Simulation summary

| Crystal | Symmetry | System | Method | Remark | Result |
|---|---|---|---|---|---|
| zinc-blende GaSb | F-43m | Si on Sb's site next to a vacancy of Sb, charge 0, C1 symmetry, local vibrational mode: the 3rd highest of 3 | r2SCAN meta-GGA | - | fraction of the mode's kinetic energy localized on the defect's Si atom 0.75; kinetic energy distribution (KED) fraction for one gallium atom 2.46 Å from the defect's silicon 0.14; kinetic energy distribution (KED) fraction for one gallium atom 2.39 Å from the defect's silicon 0.08; angle between ⟨110⟩ and the displacement of the defect Si atom 16 ° |
| HfZrO4 | Pc, monoclinic | interstitial hydrogen atom adjacent to a tungsten-on-hafnium substitution, polar orthorhombic phase, Hf and Zr in alternate (001) planes, charge 0, C1 symmetry, local vibrational mode: the 2nd highest of 3 | r2SCAN meta-GGA | - | fraction of the mode's kinetic energy localized on the defect's H atom 0.94; mode kinetic energy fraction on O at 2.07 Å from the defect's H 0.02 |
| periclase (MgO) | - | boron-on-magnesium substitution adjacent to a boron-on-magnesium substitution, charge +2, Ci symmetry, local vibrational mode: the 7th highest of 8, shared by the defect's B and B | r2SCAN meta-GGA | - | fractional contribution to the mode's kinetic energy from the larger contributor of 2 oxygen atoms 1.42 Å from the defect's boron 0.04; fraction of the mode's kinetic energy on an O atom 1.42 Å from the defect's B (smaller fraction of 2 such atoms) 0.04; angle of the mode eigenvector to a ⟨111⟩ axis at one of the defect's two boron atoms 4 ° |
| zinc-blende SiGe | F-43m, cubic | interstitial oxygen atom adjacent to an interstitial fluorine atom, an ordered alloy, charge +1, Cs symmetry, local vibrational mode: the 4th highest of 5, in a phonon gap | r2SCAN meta-GGA | - | kinetic energy distribution (KED) fraction for one silicon atom 1.61 Å from the defect's oxygen 0.38; fraction of the mode's kinetic energy localized on the defect's F atom 0.26; kinetic energy distribution (KED) fraction for one germanium atom 1.84 Å from the defect's oxygen 0.06; kinetic energy distribution (KED) fraction for one germanium atom 2.12 Å from the defect's fluorine 0.05; modal KE fraction (nearby Ge, higher value of 2) 0.05; normalised kinetic energy distribution (KED) weight of the Ge atom contributing less to the mode out of 2 nearby 0.05 |
| α-quartz GeO2 | - | yttrium-on-germanium substitution adjacent to a phosphorus-on-germanium substitution, charge 0, C1 symmetry, local vibrational mode: the 8th highest of 9, mostly of atoms other than the defect's P, in a phonon gap | r2SCAN meta-GGA | - | squared amplitude of the normalized mass-weighted eigenvector on a Ge atom close to the defect 0.04 |
| cuprite (Cu2O) | - | interstitial hydrogen atom adjacent to a nitrogen-on-oxygen substitution, charge 0, Cs symmetry, local vibrational mode: the 2nd highest of 5, a bend or wag of H across its bond to N | r2SCAN meta-GGA | the structure may be metastable in r2SCAN | fraction of the mode's kinetic energy localized on the defect's H atom 0.95; fraction of the mode's kinetic energy localized on the defect's N atom 0.03; angle between ⟨110⟩ and the displacement of the defect H atom 1 ° |
| zinc-blende CdTe | F-43m, cubic | phosphorus-on-tellurium substitution adjacent to a silver-on-cadmium substitution, charge +2, Cs symmetry, local vibrational mode: the highest of 4, mainly a stretch of Ag-P | r2SCAN meta-GGA | the structure may be metastable in r2SCAN | fraction of the mode's kinetic energy localized on the defect's P atom 0.76; mode kinetic energy fraction on Ag at 2.33 Å from the defect's P 0.23; angle between ⟨111⟩ and the displacement of the defect P atom 4 ° |
| wurtzite AlN | P6_3mc, hexagonal | interstitial hydrogen atom adjacent to a zirconium-on-aluminum substitution, charge -1, Cs symmetry, local vibrational mode: the 3rd highest of 3 | r2SCAN meta-GGA | - | fraction of the mode's kinetic energy localized on the defect's H atom 0.95; angle between the c axis and the displacement of the defect H atom 12 ° |
| wurtzite GaN | P63mc | B on Ga's site next to a vacancy of N, charge +3, Cs symmetry, local vibrational mode: the 4th highest of 9 | r2SCAN meta-GGA | may lie within the host's longitudinal optical band | fraction of the mode's kinetic energy localized on the defect's B atom 0.61; mode kinetic energy fraction on N at 1.53 Å from the defect's B 0.12; fractional contribution to the mode's kinetic energy from the larger contributor of 2 nitrogen atoms 1.52 Å from the defect's boron 0.09; fraction of the mode's kinetic energy on an N atom 1.52 Å from the defect's B (smaller fraction of 2 such atoms) 0.09; angle between the c axis and the displacement of the defect B atom 72 ° |
| tetragonal SrTiO3 | I4/mcm, tetragonal | interstitial hydrogen atom adjacent to a strontium vacancy, charge -1, Cs symmetry, local vibrational mode: the highest of 2, mainly a stretch of O-H | r2SCAN meta-GGA | the perfect host has unstable modes in r2SCAN | fraction of the mode's kinetic energy localized on the defect's H atom 0.94; mode kinetic energy fraction on O at 0.97 Å from the defect's H 0.06; angle between the c axis and the displacement of the defect H atom 45 ° |
| HfO2 | Pca2_1, orthorhombic | oxygen self-interstitial adjacent to an interstitial hydrogen atom, charge -1, at a 3-fold site of O, C1 symmetry, local vibrational mode: the 2nd highest of 3, a bend or wag of H across its bond to O | r2SCAN meta-GGA | - | fraction of the mode's kinetic energy localized on the defect's H atom 0.94; fraction of the mode's kinetic energy localized on the defect's O atom 0.05 |
| cubic Y2O3 | Ia-3 | Al on Y's site next to Hf on Y's site, charge -1, C1 symmetry, local vibrational mode: the highest of 2 found about its light atoms, mainly a stretch of O-Al | r2SCAN meta-GGA | - | mode kinetic energy fraction on O at 1.76 Å from the defect's Al 0.61; fraction of the mode's kinetic energy localized on the defect's Al atom 0.27; mode kinetic energy fraction on O at 1.78 Å from the defect's Al 0.02; angle between ⟨100⟩ and the displacement of the defect Al atom 26 ° |
| cubic CaF2 | - | yttrium-on-calcium substitution adjacent to an oxygen-on-fluorine substitution, charge +1, Cs symmetry, local vibrational mode: the only one | r2SCAN meta-GGA | may lie within the host's longitudinal optical band | fraction of the mode's kinetic energy on a nearby F atom (3rd largest contribution among 4 such atoms) 0.07; normalized kinetic energy distribution (KED) weight of the F atom contributing 4th most to the mode out of 4 nearby 0.06; angle between ⟨111⟩ and the displacement of the defect O atom 14 ° |
| zinc-blende AlAs | F-43m | C on As's site next to Te on As's site, charge 0, Cs symmetry, local vibrational mode: the 6th highest of 13 found about its light atoms, mostly of atoms other than the defect's C, in a phonon gap | r2SCAN meta-GGA | further local modes may be missing | fractional contribution to the mode's kinetic energy from the larger contributor of 2 aluminum atoms 2.03 Å from the defect's carbon 0.19; fraction of the mode's kinetic energy on an Al atom 2.03 Å from the defect's C (smaller fraction of 2 such atoms) 0.14; mode kinetic energy fraction on Al at 2.00 Å from the defect's C 0.07; modal KE fraction (nearby As, higher value of 2) 0.03; normalised kinetic energy distribution (KED) weight of the As atom contributing less to the mode out of 2 nearby 0.02 |
| A-La2O3 | - | oxygen self-interstitial adjacent to an oxygen self-interstitial, charge -2, at a 6-fold site of O, C1 symmetry, local vibrational mode: the 3rd highest of 6 | r2SCAN meta-GGA | may lie within the host's longitudinal optical band | kinetic-energy weight of the mode on the O neighbor 2.65 Å from the defect's O that ranks first of 3 such atoms 0.27; mode kinetic-energy share on an O at 2.65 Å from the defect O, the 2nd greatest among 3 such sites 0.18; fraction of the mode's kinetic energy on the defect O atom nearest to La 0.13; squared amplitude of the normalized mass-weighted eigenvector on one O atom at a distance of 2.66 Å from the defect O 0.12; fraction of the mode's kinetic energy on the 3rd-highest of the 3 O atoms 2.65 Å from the defect's O 0.05 |
| 4H-SiC | P63mc | C on Si's site next to vanadium (V, which isn't a vacancy) on Si's site, 4H polytype, charge 0, C1 symmetry, local vibrational mode: the 5th highest of 6, mostly of atoms other than the defect's C, in a phonon gap | r2SCAN meta-GGA | - | fraction of the mode's kinetic energy on one C atom 1.69 Å from the defect C atom 0.35; fraction of the mode's kinetic energy on one C atom 1.63 Å from the defect C atom 0.14; fraction of the mode's kinetic energy on one C atom 1.68 Å from the defect C atom 0.08; modal KE fraction (nearby C, higher value of 2) 0.05; fraction of the mode's kinetic energy localized on the defect's C atom 0.03; normalised kinetic energy distribution (KED) weight of the C atom contributing less to the mode out of 2 nearby 0.03 |
| ZrSiO4 | I4_1/amd, tetragonal | interstitial hydrogen atom adjacent to a fluorine-on-oxygen substitution, charge 0, C1 symmetry, local vibrational mode: the highest of 4, mainly a stretch of Si-H | r2SCAN meta-GGA | - | fraction of the mode's kinetic energy localized on the defect's H atom 0.97; kinetic energy distribution (KED) fraction for one silicon atom 1.46 Å from the defect's hydrogen 0.03; angle between the c axis and the displacement of the defect H atom 73 ° |
| α-Al2O3 | R-3c | interstitial O next to interstitial O, charge +2, C1 symmetry, local vibrational mode: the highest of 2, mainly a stretch of O-O | r2SCAN meta-GGA | - | squared amplitude of the normalized mass-weighted eigenvector on one O atom at a distance of 1.34 Å from the defect O 0.50; squared mass-weighted eigenvector weight on the defect's O having the shorter O-O nearest-neighbor distance 0.48; angle between the vibrational displacement and the c axis for the defect O whose nearest O is closer 69 ° |
| bixbyite In2O3 | - | nitrogen-on-oxygen substitution adjacent to a gallium-on-indium substitution, charge +3, C1 symmetry, local vibrational mode: the only one, mainly a stretch of O-N | r2SCAN meta-GGA | - | fraction of the mode's kinetic energy localized on the defect's N atom 0.53; mode kinetic energy fraction on O at 1.25 Å from the defect's N 0.47; angle between ⟨110⟩ and the displacement of the defect N atom 17 ° |
| zinc-blende GaP | - | phosphorus vacancy adjacent to a nitrogen-on-phosphorus substitution, charge +3, Cs symmetry, local vibrational mode: the highest of 3, mainly a stretch of Ga-N | r2SCAN meta-GGA | - | fraction of the mode's kinetic energy localized on the defect's N atom 0.91; kinetic energy distribution (KED) fraction for one gallium atom 1.95 Å from the defect's nitrogen 0.07; angle between ⟨111⟩ and the displacement of the defect N atom 21 ° |
| cubic GaAs | - | nitrogen-on-arsenic substitution adjacent to a gallium antisite on the arsenic site, charge -1, Cs symmetry, local vibrational mode: the 3rd highest of 3 | r2SCAN meta-GGA | the cell may be too small | fraction of the mode's kinetic energy localized on the defect's N atom 0.94; kinetic energy distribution (KED) fraction for one gallium atom 2.08 Å from the defect's nitrogen 0.02; angle between ⟨111⟩ and the displacement of the defect N atom 23 ° |
| zinc-blende ZnTe | - | phosphorus-on-tellurium substitution adjacent to an aluminum-on-zinc substitution, charge 0, C3v symmetry, local vibrational mode: the 6th highest of 6 found about its light atoms, mostly of atoms other than the defect's P and Al, degenerate, in a phonon gap | r2SCAN meta-GGA | the defect has a further local mode, which wasn't calculated; further local modes may be missing | largest single-atom fractional contribution to the mode kinetic energy among the 3 Zn neighbors 2.36 Å away from the P of the defect 0.30; squared amplitude of the normalized mass-weighted eigenvector on a Zn atom 2.36 Å from the defect P, 2nd largest of 3 such values 0.16; squared amplitude of the normalised mass-weighted eigenvector on a nearby Te atom (highest value among 3 such atoms) 0.09; fractional contribution of a nearby tellurium atom to the kinetic energy of the mode (2nd highest of 3 such contributions) 0.06; fraction of the mode's kinetic energy on a nearby Te atom (3rd largest contribution among 3 such atoms) 0.06; mode KE fraction on one Zn at 2.36 Å from defect P (3rd highest of 3 values) 0.06 |
| monoclinic ZrO2 | P2_1/c, monoclinic | yttrium-on-zirconium substitution adjacent to a carbon-on-oxygen substitution, charge +3, at a 3-fold site of O, C1 symmetry, local vibrational mode: the 3rd highest of 3 | r2SCAN meta-GGA | - | mode kinetic energy fraction on O at 1.30 Å from the defect's C 0.45; mode kinetic energy fraction on O at 1.32 Å from the defect's C 0.39; fraction of the mode's kinetic energy localized on the defect's C atom 0.13 |
| β-Ga2O3 | - | iron-on-gallium substitution adjacent to a beryllium-on-gallium substitution, charge 0, at a 6-fold site of Ga and a 4-fold site of Ga, C1 symmetry, local vibrational mode: the highest of 2 | r2SCAN meta-GGA | - | fraction of the mode's kinetic energy localized on the defect's Be atom 0.69; fractional contribution to the mode's kinetic energy from the larger contributor of 2 oxygen atoms 1.58 Å from the defect's beryllium 0.13; fraction of the mode's kinetic energy on an O atom 1.58 Å from the defect's Be (smaller fraction of 2 such atoms) 0.12 |